HSE12 predicts that the (10-11) surface of Mn2Bi3 in R-3c (8.5 Å film) has a maximum local spin moment of 4.588 μ_B.